Calculated properties

According to PBEsol, AlGa$_{2}$In$_{3}$P$_{6}$ (#6) (at p = 1.5 GPa) has an electron effective mass m* of 0.12 m₀.
At the r2SCAN level, CNTi$_{4}$ (#65) (using the Hf$_{4}$CN cell parameters) shows a mean nearest-neighbour (NN) spacing of 2.216 Å and a mean Ti-site bond distance (CN = 3) of 2.244 Å.
At the PBEsol level, Mg4STe3 (P3m1) shows a hole effective mass m$_{h}$* harmonically averaged over directions of 0.509 m₀.
At the r2SCAN level, D022 NbAl3 (I4/mmm) (+2% biaxial strain in the (110) plane) shows a relative change in the (110) interplanar spacing of -0.474 %.
According to r2SCAN, Mg4ZnGa (P4/mmm) (+3% uniaxial strain along [100]) (remark: doubtful) has a strain energy of 3.062 meV/atom.
At the r²SCAN+D3(BJ) level, C$_{4}$Cl$_{3}$CoGeO$_{4}$ (#146) (at p = 1 GPa) shows a minimum optical phonon frequency ω$_{min}$ at the Γ point (imaginary modes negative) of 66.78 cm^-1.
At the SevenNet-l3i5 (machine-learned potential) level, BaSrSc4O8 (P-31m) shows an elastic constant C$_{44}$ of 29.41 GPa and a polycrystalline Poisson's ratio ν (Hill average) of 0.365.
At the HSE06 level, Br$_{2}$I$_{2}$OW (#1) (remark: doubtful) shows a hole effective mass m$_{h}$* harmonically averaged over directions of 0.581 m₀.